Mg15SnGe8Si8N32 (P1); r2SCANh; magnetic moment per atom 0.00 μ_B/atom
RuGa3 (P42/mnm); r2SCAN+rVV10; magnetic moment per atom 0.00 μ_B/atom
Co3Ga2 (P4/mmm); r2SCAN (remark: the magnetic order is undecided); magnetic moment per atom 0.48 μ_B/atom
Y2Ni12As7 (P-6); r2SCAN; magnetic moment per atom 0.00 μ_B/atom
TiCoGa5 (P4/mmm); r2SCAN+rVV10; magnetic moment per atom 0.00 μ_B/atom
Ca8CoSi8F48 (P1); r2SCAN; magnetic moment per atom 0.05 μ_B/atom
In2O2(TeO3) (P21/c); r2SCAN; magnetic moment per atom 0.00 μ_B/atom
MoBe16Sn7Ge8As32 (P-4); HSEsol (remark: the magnetic order is undecided); magnetic moment per atom 0.03 μ_B/atom
ZnNi4O5 (C2/m); r2SCAN; magnetic moment per atom 0.00 μ_B/atom
NaLiO (P4/nmm); r2SCAN; magnetic moment per atom 0.00 μ_B/atom
GaAl2Te3 (C2/m); r2SCAN+rVV10; magnetic moment per atom 0.00 μ_B/atom
AgBe4Cd3Sn8P16 (I-4); r2SCAN; magnetic moment per atom 0.00 μ_B/atom